DFT results

crystal & symmetry & system & functional & remark & result \\
\hline
ordered PdSe$_{0.5}$S$_{1.5}$ & Pc & nanosheet, 2 ML & HISS & - & calculated VBM–CBM gap 1.80 eV \\
D019 Ti$_{3}$Sn(10$\bar{1}$0) & P6$_{3}$/mmc & 5.1 Å slab & r2SCAN+SOC & - & DOS within ~0.2 eV of E$_{F}$ 1.749 states/eV per atom \\
tetragonal silicon disulfide & - & In$_\text{Si}$, 1 of 16 replaced & vdW-DF-cx & doubtful: the moment doesn't fit the electron count, so bands are partly filled on this k-mesh & total spin magnetic moment of the cell 0.632 Bohr magnetons; maximum atom-resolved spin moment 0.077 Bohr magnetons \\
Ti$_{2}$CoAl & I4/mmm & neutral V$_\text{Al}$, 32-atom simulation cell & DFT (r2SCAN) & doubtful: the cells may be in different spin or electronic states, so their differences needn't come from the stated change & DOS within ~0.4 eV of E$_{F}$ 0.790 states/eV per atom; spin polarisation in the vicinity of the Fermi level 4.64 %; total spin magnetic moment of the cell 9.827 Bohr magnetons \\